Simulation summary

At the hybrid DFT (HSE06) level, the Cl_O defect in bixbyite indium oxide (minimum-energy configuration at every charge state) (remark: not checked against measurements) shows a change in formation energy at a hydrostatic volume change of -1.5% (charge +1, Fermi level at the valence band top) of 196 meV, a change in formation energy at a hydrostatic volume change of +1.5% (charge +1, Fermi level at the valence band top) of -192 meV, a change in formation energy at -2% biaxial strain in the (001) plane in the most favourable orientation (charge +1, Fermi level at the valence band top) of 230 meV, a change in formation energy at +2% biaxial strain in the (001) plane in the most favourable orientation (charge +1, Fermi level at the valence band top) of -287 meV, a change in formation energy at -1% strain under uniaxial stress along [110] in the most favourable orientation (charge +1, Fermi level at the valence band top) of -2 meV and a change in formation energy at +1% strain under uniaxial stress along [110] in the most favourable orientation (charge +1, Fermi level at the valence band top) of -100 meV.
At the a collision-limit estimate on ωB97M-V//PBE0-D3(BJ) level, the gas-phase reaction Ta(NtBu)F3 → Ta(NtBu)F2 + F (remark: not checked against measurements) shows a log10 of an upper bound on the high-pressure rate constant in s⁻¹ (200 °C) of -50.1, a log10 of an upper bound on the high-pressure rate constant in s⁻¹ (300 °C) of -38.2 and a log10 of an upper bound on the high-pressure rate constant in s⁻¹ (400 °C) of -29.8.
At the HSE06 on r2SCAN geometries level, a Zn atom (bonded to 4 O; 2.92 Å from the defect) at interstitial H (charge -1; as a hydroxyl; nearest metals Ga at 2.3 Å, Zn at 2.6 Å, Ga at 2.7 Å, Zn at 2.9 Å and Zn at 3.3 Å) in amorphous phase of In-Ga-Zn-O with 1:3:2 cation stoichiometry (remark: such values missed their lab check; a learned potential made the glass; metals trap two of the electrons, and in HSE06 such forms are almost never as stable as charge +1) shows a quadrupole coupling C_Q of ⁶⁷Zn of 16.4 MHz.
At the DFT-LDA level, tetragonal (P42/nmc) Hf0.5Zr0.5O2 with Te on 6.25% of the cation sites (stress-free, one quasi-random Hf15Zr15Te2O64 cell) (remark: the same calculation in r2SCAN+rVV10 missed its lab check) shows an energy relative to the polar Pca21 phase of 54.2 meV per formula unit.
According to ωB97M-V//PBE0-D3(BJ), the gas-phase reaction BH2(SMe) → BH + MeSH (remark: not checked against measurements; the saddle lies below the separated products; the program warned about an electronic state) has an activation enthalpy at 298 K (one step) of 414.3 kJ/mol, a Gibbs energy of activation at 298 K and 1 bar (one step) of 413 kJ/mol, a Gibbs energy of activation at 500 K and 1 bar (one step) of 411 kJ/mol and a Gibbs energy of activation at 700 K and 1 bar (one step) of 410 kJ/mol.
At the PBEsol on r2SCAN geometries level, the Cu_Ti defect in titanium diboride (TiB2) (No. 191) (chemical-potential range limited by precipitation of the pure elements or by vacancies forming spontaneously, without other compounds as competing phases) (remark: not checked against measurements; may not be converged with the cell's size) shows a solution energy (Ti-rich, Cu from bulk Cu) of 5.20 eV and a solution energy (B-rich, Cu from bulk Cu) of 1.82 eV.
According to r2SCAN+rVV10, the reaction GeH3SiH3(g) + H* → SiH3* + GeH4(g) (exchange with a surface group; the two bonds swap partners) at a surface Ge atom next to Ge on Si(001)-2×1 with H termination (2.36 nm² supercell) (remark: not checked against measurements) has an adsorption energy before reaction (negative if bound) of -0.35 eV, a reaction energy (from the separated reactants to the separated products) of -0.27 eV, a reaction energy (from the separated reactants to the adsorbed products, before desorption) of -0.44 eV and a desorption energy of the gaseous product of 0.17 eV.
According to TASK on r2SCAN geometries, Si3Ge (P-4m2) with As on 12.5% of the Ge sites (1.5×10²¹ cm⁻³) (ordered alloy, periodic array of neutral dopants, at the undoped r2SCAN lattice, no spin-orbit coupling) (remark: not checked against measurements; the sampled k-points may miss some valleys) has a Fermi level above the conduction band edge of 0.686 eV.
At the optB86b-vdW on r2SCAN geometries level, the Mo_W defect in tungsten carbide (WC) (No. 187) (remark: not checked against measurements) shows a solution energy (against bulk Mo and bulk W) of 0.04 eV.
At the PBEsol on HSE06 geometries level, Al on Ga's site next to a vacancy of Zn in InGaZnO4 (P2/m) (Ga and Zn ordered in rows, charge -1, spin 1/2, about C1 symmetry, nucleus: Al with 5 O at 1.81 to 1.99 Å, part of the defect, 3.98 Å from the atom with the most spin) (remark: this charge is never the stable one) shows a quadrupole coupling eQVzz/h of ²⁷Al of 1.84 MHz and a net spin on the atom (in its Voronoi cell) of 0.000 electrons.
According to DD-PBE0 on r2SCAN+rVV10 geometries, a rutile-based superlattice of TiO2 and SnO2 layered parallel to the (110) plane (alternating blocks of 3 and 1 cation layers, unstressed cell, SG P1) (remark: not checked against measurements; the rutile cell can't hold a distortion that may lower it) has a calculated band gap of 3.5 eV.
According to DD-PBE0 on r2SCAN geometries, an extra K atom in borosilicate glass with four B to 15 Si (total charge +1, sample mean over the set of cells) (remark: not checked against measurements; the glass is a bond-switching model; a lower path may be missing) has a barrier to migrate 10 Å from its lowest site of 0.88 eV.